| compound | symmetry | case | functional | remark | result | measured |
|---|---|---|---|---|---|---|
| RaBaH4 | Pmc21 | - | DFT-r2SCAN | - | net magnetic moment μ 0.00 μ_B/atom | - |
| crystal of WS$_2$ grown at anion share 0.3 and a temperature of 650 °C, with tantalum doping of 10^20.34 per cm³ | - | - | VASP (PBEsol with hybrid band edges) | an upper limit | log10 of the compensating charge density in cm⁻³ 12 | - |
| TaAu$_2$ | P4/nmm | - | DFT-r2SCAN | - | net magnetic moment μ 0.00 μ_B/atom | - |
| SiC (polytype 4H, dopant Al, dopant concentration 10^17.7/cm³, growth temp. 1200 °C, anion share 0.8) | - | - | HSE06 defect energies in mass action | - | log10 of the free hole concentration p in cm⁻³ 16.84; dopant supersaturation -0.461 eV | - |
| Na$_2$Ge$_4$O$_9$ | C2 | - | DFT-r2SCAN | - | crystal density 4.51 g cm⁻³; energy above the lowest-energy combination of other phases 51 meV/atom; energy of cohesion 4.73 eV per atom | Na2Ge4O9 (P63/m): density 4.41 g/cm³ (single crystal, 300 K) |
| Hf$_2$PdPt$_5$ | P$\bar{6}$2m | - | DFT-r2SCAN | - | formation enthalpy -1.09 eV per atom | - |
| BaP | Fm$\bar{3}$m | (100) slab | r2SCAN+rVV10 | - | electron work function 3.24 eV | - |
| BaPuN$_2$ | R$\bar{3}$m | - | DFT-r2SCAN | - | crystal density 9.49 g cm⁻³; energy above the lowest-energy combination of other phases 21 meV/atom; energy of cohesion 4.89 eV per atom; DOS at E$_F$ 0.06 per eV per atom | - |
| FeCoSi2 | P21 | - | DFT-r2SCAN | - | largest atomic magnetic moment 0.74 Bohr magnetons; μ$_{0M}$ 0.28 T; abs((N_↑ − N_↓)/(N_↑ + N_↓)) at E$_F$ 43 %; energy gain of the FM state over the most stable alternative spin configuration 24 meV per magnetic atom | - |
| Na$_5$InO$_4$ | Pmmn | - | DFT-HSE06 | - | calculated band gap E$_g$ 3.31 eV | - |
| 1-µm-thick In$_2$AsP layer doped at 2 × 10¹⁵ cm⁻³ | - | - | PBE bands matched to HSE06, with golden-rule ionisation and PBE phonon scattering in an energy-diffusion equation | - | electric field for a hole ionisation coefficient of 10⁴ cm⁻¹ 0.327 MV/cm | - |
| Zn2ThGe4O12 | P4/nbm | - | NEVPT2 | - | Ni²⁺ ³A_2 → ³T_2 transition energy 0.77 eV; Ni²⁺ ³T_1(F) absorption band energy 1.41 eV; energy of the ³T_1(³P) absorption band of Ni²⁺ 3.11 eV | - |